hydroxylated monoclinic HfO$_2$ ($\bar{1}$11) facet with 2.3 terminal OH and 2.3 μ-OH groups per nm², Hf atom (in HHfI2O; bonded to O and 2 I, and to 3 O of the surface) of the adsorbed product of the step O-HfI3* + H2O → O-HfI2(OH)* + HI (earlier: HfI4 binds at O-H and loses I as HI), at a coverage of 0.76/nm²
functional: PBEsol ΔSCF on r2SCAN+rVV10 geometries
remark: not checked against measurements; the product may have lower forms; less sure for a transition metal in a compound
Hf 4f7/2 BE shift from Hf with 4 bonded I neighbors in HfI$_4$ vapor: -1.48 eV

amorphous SiO$_2$ surface with OH at an areal density of 4.1 nm⁻², Hf atom (bonded to 4 Cl, and to 2 O of the surface) of intact adsorbed HfCl4, at a coverage of 0.69/nm²
functional: HSE06 ΔSCF on r2SCAN+rVV10 geometries
remark: not checked against measurements; one small patch, and a learned potential made the glass; the surface is metastable, as it has a lower form; less sure for a transition metal in a compound
Hf 4f7/2 BE shift from Hf with 4 bonded Cl neighbors in HfCl$_4$ vapor: -1.27 eV